First-principles data

CdGe2O5 (space group P-1), (010)-oriented surface, film 9.9 angstroms in thickness by SOGGA → IP 6.6 eV
Sc3CuAl2 (space group P4/mmm) by WC → average DOS within approximately ±0.4 eV of the Fermi level 0.708 states/eV per atom
BaRh3Ge2 (space group Imma) by r2SCAN → average DOS within approximately ±0.4 eV of the Fermi level 0.388 states/eV per atom
CsK2Au3C6 (space group C2/m) by r2SCAN → electron band mass 0.39 m0
TiGeO4 (space group Pmc21), Se substitutional on O (next to 2 Ge and 1 Ti), 1-in-16 replacement by LDA → computed largest energy gap near the Fermi level 2.259 eV, computed gap between the highest occupied and lowest unoccupied levels 2.259 eV
rhombohedral perovskite LaCuO3, Sc substitutional on La, 1-in-8 replacement by HSEsol → average DOS within approximately ±0.4 eV of the Fermi level 0.187 states/eV per atom
Ag9Ga2Sn (space group P4/mmm), neutral Ag vacancy (site 2 of 4), 24-atom cell, from the pure elements by LDA (remark: doubtful: it includes the strain energy of another functional's geometry) → ΔE_f 1.0 eV
ordered AmAs0.25P0.75 (space group Pm-3m) by PBEsol → average DOS within approximately ±0.4 eV of the Fermi level 2.114 states/eV per atom, spin polarization near the Fermi level 95.79 %, G_VRH 50.19 GPa, VRH-averaged elastic modulus E 124.9 GPa, largest atomic spin magnetic moment 5.773 μB, formation energy referenced to the Fm-3m phases of AmP and AmAs 10.11 meV atom⁻¹
YBiO2I2 (space group P4mm), sheet, 3 layers by BEEF-vdW → computed direct band gap 2.031 eV
La2ScZn (space group P4mm) by rMS-RPBEl → average DOS within approximately ±0.2 eV of the Fermi level 1.227 states/eV per atom, average v_F 2.795 10⁵ m/s
Rb2SnAs2 (space group Ibam), Ga substitutional on Sn, 10% Ga doping by r2SCAN → unit-cell edge length a 7.495 Å, b 14.12 Å, unit-cell edge length c 6.918 Å, average distance from the dopant site to its 4 nearest neighbors 2.525 Å, ΔV_atom/V_atom -0.699 %
SrScAs (space group P4/nmm) by PBEsol → bulk modulus B_0 24 GPa